Computed values

r²SCAN+rVV10 gives polar orthorhombic (Pca21) Hf0.5Zr0.5O2 with Ce on 12.5% of the cation sites ((001) film, 0% biaxial strain, Hf14Zr14Ce4O64 SQS cell, single domain, axis 1 = long axis, axis 3 ∥ P (fluorite reference)) (remark: not checked against measurements) a stiffness tensor element c44 of 86 GPa, a stiffness tensor element c55 of 83 GPa and a stiffness tensor element c66 of 117 GPa.

DFT-HSE06 gives polar Pca2₁ HfO2 containing Gd on 12.5% of cation sites together with compensating O-site vacancies on 3.12% of O sites (σ = 0, Hf28Gd4O62 SQS (one configuration), monodomain, direction 1 = longest axis, direction 3 = +P defined from the fluorite structure) (remark: not checked against measurements) a stiffness tensor element c44 of 80 GPa, a stiffness tensor element c55 of 58 GPa and a stiffness tensor element c66 of 102 GPa.

DFT-HSE06 gives polar Pca2₁ Hf0.5Zr0.5O2 containing Sc on 6.25% of cation sites together with compensating O-site vacancies on 1.56% of O sites (σ = 0, Hf15Zr15Sc2O63 SQS (one configuration), monodomain, direction 1 = longest axis, direction 3 = +P defined from the fluorite structure) (remark: not checked against measurements) a stiffness tensor element c44 of 87 GPa, a stiffness tensor element c55 of 80 GPa and a stiffness tensor element c66 of 117 GPa.

DFT-r2SCAN gives polar orthorhombic ZrO2 whose cation sites are 12.5% La and 6.25% Ge, with 3.12% of the O sites vacant to compensate (σ = 0, Zr26La4Ge2O62 SQS (one configuration), monodomain, direction 1 = longest axis, direction 3 = +P defined from the fluorite structure) (remark: not checked against measurements; the polar phase is strongly distorted; a more distorted form of the stress-free polar phase is lower) a stiffness tensor element c44 of 57 GPa, a stiffness tensor element c55 of 47 GPa and a stiffness tensor element c66 of 73 GPa.

DFT-r2SCAN predicts that polar orthorhombic (Pca21) Hf0.5Zr0.5O2 with Ge on 6.25% of the cation sites ((001) film, -1% biaxial strain, Hf15Zr15Ge2O64 SQS cell, single domain, axis 1 = long axis, axis 3 ∥ P (fluorite reference)) (remark: not checked against measurements) has a stiffness tensor element c44 of 87 GPa, a stiffness tensor element c55 of 73 GPa and a stiffness tensor element c66 of 119 GPa.

DFT-r2SCAN gives polar Pca2₁ Hf0.5Zr0.5O2 containing Y on 6.25% of cation sites together with compensating O-site vacancies on 1.56% of O sites ((001) film, 0% biaxial strain, Hf15Zr15Y2O63 SQS cell, single domain, axis 1 = long axis, axis 3 ∥ P (fluorite reference)) (remark: not checked against measurements) a stiffness tensor element c44 of 85 GPa, a stiffness tensor element c55 of 77 GPa and a stiffness tensor element c66 of 114 GPa.

DFT-PBEsol predicts that polar orthorhombic (Pca21) HfO2 with Ca on 3.12% of the cation sites and compensating vacancies on 1.56% of the O sites ((111) film at -3% biaxial strain, one quasi-random Hf31CaO63 cell, single domain, axis 1 the long one and 3 along the polarization as counted from fluorite) (remark: not checked against measurements) has a stiffness tensor element c44 of 88 GPa, a stiffness tensor element c55 of 90 GPa and a stiffness tensor element c66 of 128 GPa.

DFT-HSE06 gives polar Pca2₁ Hf0.5Zr0.5O2 containing Eu on 18.8% of cation sites together with compensating O-site vacancies on 4.69% of O sites (σ = 0, Hf13Zr13Eu6O61 SQS (one configuration), monodomain, direction 1 = longest axis, direction 3 = +P defined from the fluorite structure) (remark: not checked against measurements; the polar phase is strongly distorted; a more distorted form of the stress-free polar phase is lower) a stiffness tensor element c44 of 64 GPa, a stiffness tensor element c55 of 62 GPa and a stiffness tensor element c66 of 77 GPa.

DFT (LDA) gives polar Pca2₁ Hf0.25Zr0.75O2 containing Y on 12.5% of cation sites together with compensating O-site vacancies on 3.12% of O sites (σ = 0, Zr21Hf7Y4O62 SQS (one configuration), monodomain, direction 1 = longest axis, direction 3 = +P defined from the fluorite structure) (remark: not checked against measurements; a more distorted form of the stress-free polar phase is lower) a stiffness tensor element c44 of 57 GPa, a stiffness tensor element c55 of 63 GPa and a stiffness tensor element c66 of 99 GPa.

DFT-HSE06 gives polar orthorhombic (Pca21) ZrO2 with Ta on 6.25% of the cation sites and N on 3.12% of the anion sites (stress-free, one quasi-random Zr30Ta2O62N2 cell, single domain, axis 1 the long one and 3 along the polarization as counted from fluorite) (remark: not checked against measurements) a stiffness tensor element c44 of 90 GPa, a stiffness tensor element c55 of 82 GPa and a stiffness tensor element c66 of 120 GPa.

DFT (LDA) gives polar Pca2₁ HfO2 containing Sr on 6.25% of cation sites together with compensating O-site vacancies on 3.12% of O sites ((001) film, -2% biaxial strain, Hf30Sr2O62 SQS cell, single domain, axis 1 = long axis, axis 3 ∥ P (fluorite reference)) (remark: not checked against measurements) a stiffness tensor element c44 of 94 GPa, a stiffness tensor element c55 of 93 GPa and a stiffness tensor element c66 of 126 GPa.

DFT-r2SCAN predicts that polar orthorhombic (Pca21) Hf0.5Zr0.5O2 with Nb on 12.5% of the cation sites and compensating vacancies on 3.12% of the cation sites (stress-free, one quasi-random Zr14Hf13Nb4O64 cell, single domain, axis 1 the long one and 3 along the polarization as counted from fluorite) (remark: not checked against measurements) has a stiffness tensor element c44 of 79 GPa, a stiffness tensor element c55 of 76 GPa and a stiffness tensor element c66 of 115 GPa.

DFT-r2SCAN gives polar orthorhombic (Pca21) ZrO2 with Ce on 6.25% of the cation sites (stress-free, one quasi-random Zr30Ce2O64 cell, single domain, axis 1 the long one and 3 along the polarization as counted from fluorite) (remark: not checked against measurements) a stiffness tensor element c44 of 83 GPa, a stiffness tensor element c55 of 78 GPa and a stiffness tensor element c66 of 114 GPa.

DFT-HSE06 gives polar orthorhombic Hf0.5Zr0.5O2 whose cation sites are 6.25% La and 3.12% Ti, with 1.56% of the O sites vacant to compensate (σ = 0, Zr15Hf14La2TiO63 SQS (one configuration), monodomain, direction 1 = longest axis, direction 3 = +P defined from the fluorite structure) (remark: not checked against measurements) a stiffness tensor element c44 of 83 GPa, a stiffness tensor element c55 of 61 GPa and a stiffness tensor element c66 of 102 GPa.

r²SCAN+rVV10 gives polar Pca2₁ Hf0.5Zr0.5O2 containing Sr on 3.12% of cation sites together with compensating O-site vacancies on 1.56% of O sites ((111) film, +3% biaxial strain, Zr16Hf15SrO63 SQS cell, single domain, axis 1 = long axis, axis 3 ∥ P (fluorite reference)) (remark: not checked against measurements) a stiffness tensor element c44 of 69 GPa, a stiffness tensor element c55 of 40 GPa and a stiffness tensor element c66 of 79 GPa.

DFT-HSE06 gives polar orthorhombic Hf0.5Zr0.5O2 whose cation sites are 3.12% La and 3.12% Ga, with 1.56% of the O sites vacant to compensate (σ = 0, Hf15Zr15LaGaO63 SQS (one configuration), monodomain, direction 1 = longest axis, direction 3 = +P defined from the fluorite structure) (remark: not checked against measurements) a stiffness tensor element c44 of 91 GPa, a stiffness tensor element c55 of 81 GPa and a stiffness tensor element c66 of 113 GPa.

DFT-PBEsol gives polar Pca2₁ ZrO2 containing Al on 6.25% of cation sites together with compensating O-site vacancies on 1.56% of O sites ((111) film, 0% biaxial strain, Zr30Al2O63 SQS cell, single domain, axis 1 = long axis, axis 3 ∥ P (fluorite reference)) (remark: not checked against measurements) a stiffness tensor element c44 of 62 GPa, a stiffness tensor element c55 of 45 GPa and a stiffness tensor element c66 of 88 GPa.

r²SCAN+rVV10 predicts that polar Pca2₁ HfO2 containing Al on 6.25% of cation sites together with compensating O-site vacancies on 1.56% of O sites ((111) film, 0% biaxial strain, Hf30Al2O63 SQS cell, single domain, axis 1 = long axis, axis 3 ∥ P (fluorite reference)) (remark: not checked against measurements) has a stiffness tensor element c44 of 76 GPa, a stiffness tensor element c55 of 62 GPa and a stiffness tensor element c66 of 108 GPa.

DFT-PBEsol gives Pca2₁ ZrO2 with Al on 6.25% and W on 3.12% of the cation sites (σ = 0, Zr29Al2WO64 SQS (one configuration), monodomain, direction 1 = longest axis, direction 3 = +P defined from the fluorite structure) (remark: not checked against measurements) a stiffness tensor element c44 of 71 GPa, a stiffness tensor element c55 of 55 GPa and a stiffness tensor element c66 of 95 GPa.

DFT-r2SCAN predicts that polar orthorhombic (Pca21) ZrO2 with Ti on 6.25% of the cation sites ((001) film at +1% biaxial strain, one quasi-random Zr30Ti2O64 cell, single domain, axis 1 the long one and 3 along the polarization as counted from fluorite) (remark: not checked against measurements) has a stiffness tensor element c44 of 79 GPa, a stiffness tensor element c55 of 59 GPa and a stiffness tensor element c66 of 98 GPa.

DFT-PBEsol gives polar Pca2₁ Hf0.5Zr0.5O2 containing Sm on 6.25% of cation sites together with compensating O-site vacancies on 1.56% of O sites (σ = 0, Hf15Zr15Sm2O63 SQS (one configuration), monodomain, direction 1 = longest axis, direction 3 = +P defined from the fluorite structure) (remark: not checked against measurements) a stiffness tensor element c44 of 81 GPa, a stiffness tensor element c55 of 76 GPa and a stiffness tensor element c66 of 110 GPa.

DFT-r2SCAN gives Pca2₁ HfO2 with Ba on 6.25% and Mo on 6.25% of the cation sites (σ = 0, Hf28Ba2Mo2O64 SQS (one configuration), monodomain, direction 1 = longest axis, direction 3 = +P defined from the fluorite structure) (remark: not checked against measurements) a stiffness tensor element c44 of 67 GPa, a stiffness tensor element c55 of 47 GPa and a stiffness tensor element c66 of 80 GPa.

DFT-PBEsol predicts that polar orthorhombic Hf0.5Zr0.5O2 whose cation sites are 3.12% La and 3.12% Sc, with 1.56% of the O sites vacant to compensate (σ = 0, Hf15Zr15LaScO63 SQS (one configuration), monodomain, direction 1 = longest axis, direction 3 = +P defined from the fluorite structure) (remark: not checked against measurements) has a stiffness tensor element c44 of 82 GPa, a stiffness tensor element c55 of 80 GPa and a stiffness tensor element c66 of 113 GPa.

DFT-PBEsol gives polar Pca2₁ Hf0.5Zr0.5O2 containing Er on 18.8% of cation sites together with compensating O-site vacancies on 4.69% of O sites (σ = 0, Hf13Zr13Er6O61 SQS (one configuration), monodomain, direction 1 = longest axis, direction 3 = +P defined from the fluorite structure) (remark: not checked against measurements; a more distorted form of the stress-free polar phase is lower) a stiffness tensor element c44 of 66 GPa, a stiffness tensor element c55 of 62 GPa and a stiffness tensor element c66 of 84 GPa.

DFT-r2SCAN gives polar Pca2₁ ZrO2 containing Gd on 18.8% of cation sites together with compensating O-site vacancies on 4.69% of O sites (σ = 0, Zr26Gd6O61 SQS (one configuration), monodomain, direction 1 = longest axis, direction 3 = +P defined from the fluorite structure) (remark: not checked against measurements; the polar phase is strongly distorted; a more distorted form of the stress-free polar phase is lower; linear only in small strains) a stiffness tensor element c44 of 64 GPa, a stiffness tensor element c55 of 53 GPa and a stiffness tensor element c66 of 71 GPa.

DFT (LDA) predicts that polar orthorhombic (Pca21) HfO2 with Ti on 6.25% of the cation sites ((001) film, +2% biaxial strain, Hf30Ti2O64 SQS cell, single domain, axis 1 = long axis, axis 3 ∥ P (fluorite reference)) (remark: not checked against measurements) has a stiffness tensor element c44 of 87 GPa, a stiffness tensor element c55 of 71 GPa and a stiffness tensor element c66 of 116 GPa.

DFT-r2SCAN predicts that polar orthorhombic Hf0.5Zr0.5O2 whose cation sites are 6.25% Al and 6.25% Y, with 3.12% of the O sites vacant to compensate (σ = 0, Hf14Zr14Al2Y2O62 SQS (one configuration), monodomain, direction 1 = longest axis, direction 3 = +P defined from the fluorite structure) (remark: not checked against measurements) has a stiffness tensor element c44 of 60 GPa, a stiffness tensor element c55 of 53 GPa and a stiffness tensor element c66 of 90 GPa.

DFT-PBEsol predicts that polar orthorhombic (Pca21) Hf0.5Zr0.5O2 with Ge on 3.12% of the cation sites (σ = 0, Zr16Hf15GeO64 SQS (one configuration), monodomain, direction 1 = longest axis, direction 3 = +P defined from the fluorite structure) (remark: not checked against measurements) has a stiffness tensor element c44 of 83 GPa, a stiffness tensor element c55 of 80 GPa and a stiffness tensor element c66 of 119 GPa.

DFT-r2SCAN gives the polar Pca2₁ phase of HfO2 with 3.12 cat.% Nb and N on 1.56% of anion sites (σ = 0, Hf31NbO63N SQS (one configuration), monodomain, direction 1 = longest axis, direction 3 = +P defined from the fluorite structure) (remark: not checked against measurements) a stiffness tensor element c44 of 97 GPa, a stiffness tensor element c55 of 92 GPa and a stiffness tensor element c66 of 135 GPa.

r²SCAN+rVV10 predicts that polar Pca2₁ HfO2 containing Ba on 3.12% of cation sites together with compensating O-site vacancies on 1.56% of O sites ((111) film, +3% biaxial strain, Hf31BaO63 SQS cell, single domain, axis 1 = long axis, axis 3 ∥ P (fluorite reference)) (remark: not checked against measurements) has a stiffness tensor element c44 of 78 GPa, a stiffness tensor element c55 of 45 GPa and a stiffness tensor element c66 of 93 GPa.

DFT (LDA) gives polar orthorhombic (Pca21) ZrO2 with Ti on 6.25% of the cation sites (stress-free, one quasi-random Zr30Ti2O64 cell, single domain, axis 1 the long one and 3 along the polarization as counted from fluorite) (remark: not checked against measurements) a stiffness tensor element c44 of 84 GPa, a stiffness tensor element c55 of 88 GPa and a stiffness tensor element c66 of 128 GPa.

DFT-HSE06 predicts that Pca2₁ ZrO2 with Sc on 12.5% and Ta on 12.5% of the cation sites (σ = 0, Zr24Sc4Ta4O64 SQS (one configuration), monodomain, direction 1 = longest axis, direction 3 = +P defined from the fluorite structure) (remark: not checked against measurements) has a stiffness tensor element c44 of 88 GPa, a stiffness tensor element c55 of 77 GPa and a stiffness tensor element c66 of 119 GPa.